HSE06 ΔSCF on r2SCAN+rVV10 geometries gives a surface O atom (bonded to H and 2 Zn; 0.2 Å above the adsorbate-free surface's top heavy atom; one of 2 alike) beside intact adsorbed pyridine on ZnO(0001) (wurtzite, hydroxylated, 5.6 bridging OH/nm²) (coverage 0.92 per nm²) (remark: the slab has an unscreened polarization field; the slab's own field lowers the top's lines by roughly 0.2 eV against the substrate's; a bond of the surface opens) an O 1s core ionization energy (relative to the vacuum level of the surface with no adsorbate, calibrated using one experimental peak) of 534.16 eV and a XPS chemical shift of O 1s from the substrate component of 1.04 eV. harmonic transition-state theory on RPBE//rev-vdW-DF2 predicts that the dissociation of adsorbed SiH4 to adsorbed SiH3 and H on Ir(111) with 1.9 preadsorbed acetylacetonate ligands per nm² (1.61 nm² cell, acac: acetylacetonate) (remark: an adsorbed state may be short-lived; it may split as it lands; the path may rise further; only an estimate, as no saddle converged; the reactant is unbound in this method, so this means little) has a log10 of the forward rate constant in s⁻¹ at 200 °C of 8.7, a log10 of the forward rate constant in s⁻¹ at 300 °C of 9.2 and a log10 of the forward rate constant in s⁻¹ at 400 °C of 9.5. r2SCAN+rVV10 predicts that the removal of one surface atom as NbI5(g) on I/Nb(110) with 9.8 I atoms nm⁻² adsorbed on the originally clean surface (0.92 nm² cell) (remark: not checked against measurements; a rebuilt layer, which a real surface needn't reach; an upper bound) has a ΔE_removal at the most favorable site found, with any ligands drawn from the surface of 4.65 eV. DFT-HSE06 gives an Ir-on-Hf substitution (Ir_Hf) in m-hafnium oxide (charge -2, spin 1/2, about C1 symmetry, nucleus: O with 1 Ir at 1.93 Å and 2 Hf at 2.01 to 2.12 Å, 1.93 Å from the atom with the most spin) (remark: this charge is never the stable one) a ¹⁷O principal hyperfine coupling constant (smallest in magnitude) of 10.3 MHz, a ¹⁷O A-tensor eigenvalue of intermediate magnitude of 12.8 MHz, an oxygen-17 hyperfine interaction tensor eigenvalue farthest from zero of -33.8 MHz and a core-polarisation term of the isotropic ¹⁷O HFCC of 11.0 MHz. DD-PBE0 on HSE06 geometries gives the complex formed by a Zn-on-Ga substitution and a Zr-on-Ga substitution (Zn_Ga–Zr_Ga) in beta-gallium oxide [C2/m] (charge +1, spin 1/2, on the Ga site with 4 O at a mean 1.84 Å and the Ga site with 6 O at a mean 2.00 Å, about C1 symmetry, nucleus: O with 2 Ga at 1.90 to 2.02 Å and 1 Zn at 1.98 Å, with the most spin) a ¹⁷O isotropic hyperfine coupling constant of -73.7 MHz, an anisotropic ¹⁷O hyperfine coupling constant b (A∥ = a + 2b) of -111 MHz, a ¹⁷O quadrupolar coupling constant C_Q of -9.60 MHz and a local spin population from Voronoi analysis of 0.707 electrons. DFT-r2SCAN gives the complex formed by a N-on-Se substitution and a P-on-Se substitution (N_Se–P_Se) in 2H-tungsten diselenide (2H polytype, at the measured lattice, charge 0, C1 symmetry, local vibrational mode: the 4th highest of 7) a harmonic vibrational wavenumber of 367 1/cm. r2SCAN molecular dynamics gives one impact of a neutral 25 eV Ar atom on amorphous SiO2 with Si-CH3 at a density of 4.1 nm⁻² (incident along the normal, on a line that passes 0.98 Å from H 1.2 Å above the top and 1.54 Å from H 1.4 Å above the top, slab at 0 K, depths below the host's highest atom, negative above it) (remark: the total energy wasn't well conserved; one trajectory, not a mean; a learned potential made the glass) a kinetic energy of the target slab 45.2 fs into the simulation of 8.79 eV, a kinetic energy of the target slab 47.5 fs into the simulation of 8.20 eV, a kinetic energy of the target slab 124 fs into the simulation of 8.32 eV, a kinetic energy of the target slab 255.5 fs into the simulation of 8.19 eV, a kinetic energy of the target slab 389.3 fs into the simulation of 6.96 eV and a kinetic energy of the target slab 567.9 fs into the simulation of 5.13 eV. rev-vdW-DF2 gives CH2CNH adsorbed on Al/Cu-terminated η2-CuAl(001) (axes b < c < a) (remark: this method missed its lab check on binding energies) a free energy of adsorption with harmonic vibrational contributions at 200 °C and 10 Pa of -1.37 eV, a free energy of adsorption with harmonic vibrational contributions at 300 °C and 10 Pa of -1.08 eV and a free energy of adsorption with harmonic vibrational contributions at 400 °C and 10 Pa of -0.79 eV. r2SCAN+rVV10 gives the band of the Hf-Cl stretch of Cl bonded to Hf (2 modes per cell) at the reacting site after the step O-H* + HfCl4 → O-HfCl3* + HCl on AlN(10-10) with 1 ML OH atop surface Al and 1 ML H atop surface N (one per site) (0.9 nm² cell) (remark: the product may have lower forms) an average length of the stretching bonds of 2.375 angstrom and a Cartesian interatomic force constant along the bond of 11.1 eV/Å². DFT-PBEsol predicts that Pt at an interstitial site (Pt_i) in CuAu-I ordered GaInAs2 [P-4m2] (an ordered alloy, in the lowest form on its migration path) (remark: a rival form or path lies close; not checked against measurements) has an Ω_rel at q = 0 of 18.4 Å3. DD-r2SCAN predicts that S on Ge's site next to interstitial O in diamond-cubic Ge [Fd-3m] (in its lowest form at each charge) has a minimum principal component of the elastic dipole tensor, charge state +1, Fermi level at the valence band maximum (positive for expansion) of 1.0 eV, an intermediate principal component of the defect elastic dipole in charge state +1, Fermi energy at the valence-band maximum, positive for a defect that expands the host of 7.5 eV and a largest principal value of the elastic dipole tensor in charge state +1 with the Fermi level at the VBM (positive for lattice expansion) of 16.5 eV. DFT-r2SCAN predicts that a Zn atom (bonded to 4 O; 2.70 Å from the defect) at an O vacancy (charge 0; the missing O was bonded to 4 Zn; nearest metals Zn at 1.6 Å, Zn at 1.8 Å, Zn at 1.8 Å, Zn at 2.2 Å and Zn at 2.7 Å) in non-crystalline In-Zn oxide of metal composition In:Zn = 1:5 (remark: such values missed their lab check; a learned potential made the glass; it may ionize in a larger cell) has a ⁶⁷Zn NMR quadrupolar coupling parameter C_Q of 8.2 MHz and a η_Q of 0.83. ωB97X-D3(BJ) predicts that gaseous WCl4F2 has an electric dipole magnitude of 0.01 D. HSE06 on r2SCAN geometries gives an O atom (bonded to 1 Ga and 2 Zn; 3.43 Å from the defect) at an O vacancy with one H 2.1 Å away (charge +1; as H on metal; the missing O was bonded to 3 Ga; the metals nearest to the vacant site are Ga at 1.9 Å, Ga at 2.2 Å, Ga at 2.4 Å, Zn at 2.6 Å and Zn at 2.7 Å) in non-crystalline Ga-Zn oxide of metal composition Ga:Zn = 1:2 (remark: such values missed their lab check; a learned potential made the glass) a nuclear quadrupole coupling constant C_Q of ¹⁷O of 5.84 MHz. HSE06 on r2SCAN+rVV10 geometries gives cubic zinc-blende Zn0.67Mg0.33O with 4.17% of the cations substituted by Ca (stress-free, one quasi-random Zn30Mg16Ca2O48 cell) (remark: this method missed its lab check) a calculated energy gap (counting any defect levels) of 3.30 eV. B3LYP-D4/C-PCM predicts that the second transition state in the aqueous cleavage of the Si-O bond of SiH3-OH by water (3 further explicit waters, in pure water, associative path; at this point: Si-O breaks and 2 H transfers) has a Si(central)–O(leaving) bond length of 1.862 angstrom and an imaginary frequency magnitude of 240 1/cm. PBE0-D3(BJ)//ωB97X-D3(BJ) gives the gas-phase dissociative ionization e⁻ + Mo(CO)5(NMe3) → Mo(CO)5⁺ + NMe3 + 2 e⁻ (remark: not checked against measurements) a 0 K thermochemical limit for the reaction of 9.60 eV. DFT-PBEsol predicts that S diffusion along the coincidence interface between Cu (111) and the N-terminated (0001) face of WC-type TaN (matched at 4:3 surface cells, rotated by 30°, TaN strained by -0.6% and -0.6%) (remark: the same calculation in r2SCAN missed its lab check; an idealized interface) has a segregation energy, E_seg, with respect to the most stable bulk site in Cu (negative for attraction) of -0.15 eV. DFT-r2SCAN gives a Si vacancy with added 3 H near the interface of SiO2 on the polar faces of 4H-SiC (0.7 Å into the 4H-SiC from interface 1, the Si face, (0001), of 4H-SiC against SiO2) (remark: one site in one model; the same calculation in HSE06 missed its lab check) a (0/-1) charge transition level above the VBM of 4H-SiC of 1.26 eV. r2SCAN-D4//ωB97X-D3(BJ) gives the gas-phase ligand exchange SiH(CH3)3 + SiH4 → SiH2(CH3)2 + SiH3CH3 (remark: not checked against measurements) an activation enthalpy ΔH‡ at 298 K for the singlet pathway from isolated reactants of 275.5 kJ/mol. DFT-PBEsol predicts that W diffusion in bulk Rh (remark: the same calculation in r2SCAN missed its lab check) has a total activation energy for diffusion of 4.44 eV. PBEsol on HSE06 geometries predicts that a Ba-on-Zr substitution (Ba_Zr) in m-zirconia (charge -1, spin 1/2, about C1 symmetry, nucleus: Zr with 7 O at 2.02 to 2.35 Å, 2.14 Å from the atom with the most spin) (remark: this charge is never the stable one; the isotropic part is numerically unsure by about 3 MHz; the isotropic part lacks core polarization) has an isotropic component of the ⁹¹Zr hyperfine tensor of 1.97 MHz. DD-PBE0 on HSE06 geometries predicts that Mg on Al's site next to a vacancy of Al in theta-Al2O3 [C2/m] (charge -1, spin 3/2, on the Al site with 4 O at a mean 1.77 Å and the Al site with 6 O at a mean 1.93 Å, about Cs symmetry, nucleus: O with 3 Al at 1.93 to 1.97 Å, 8.94 Å from the atom with the most spin) (remark: the ground state is unsure) has a ¹⁷O isotropic hyperfine coupling constant of -21.9 MHz, an anisotropic ¹⁷O hyperfine coupling constant b (A∥ = a + 2b) of -43.5 MHz, a ¹⁷O quadrupolar coupling constant C_Q of -14.9 MHz and a local spin population from Voronoi analysis of 0.859 electrons. r2SCAN on r2SCAN+rVV10 geometries predicts that a surface As atom (bonded to 3 Ga, and to B of the adsorbate; 0.2 Å below the adsorbate-free surface's top heavy atom) beside intact adsorbed BF3 on bare GaAs(110) surface (coverage 0.74 per nm²) has a net Bader charge of the arsenic atom in the ground state of -0.68 e and a net Bader charge of the core-ionized arsenic atom, core-hole charge included of -0.74 e.